orthorhombic NbMnLiO4 [#74]
functional: LDA
remark: not the ground state
electronic density of states near the Fermi level (within about 0.4 eV): 0.367 states/eV per atom
max. atomic spin moment ms: 3.014 Bohr magnetons